Computed values

Calculations on a Si atom (bonded to 4 Si at 2.38 to 2.47 Å; 0.9 Å into the Si from the interface) in a stack of SiO2 on (001) silicon with HSE06 ΔSCF (remark: atoms' shifts narrowly missed their lab check; one small model of the interface; the frozen core made Si's shifts 12% too large in test molecules) yield a Si 2p XPS peak shift towards higher binding energy from the average position inside the elemental silicon of 0.36 eV.